## monoclinic zirconium(IV) oxide (space group P2$_{1}$/c), complex of a Cl atom occupying an O lattice site and an Y atom occupying a Zr lattice site, charge -1, spin 1/2, on the O site with 3 Zr at a mean 2.09 Å, about C1 symmetry, nucleus: Zr with 7 O at 2.00 to 2.34 Å, 3.29 Å from the atom with the most spin
PBEsol on HSE06 geometries results
remark: hardly checked against measurements for such a metal; the orbital term is left out, and may be large; the isotropic part lacks core polarization
Zr-91 spin-dipolar hyperfine constant A$_{dip}$ (A∥ = A$_{iso}$ + 2A_dip): -0.68 MHz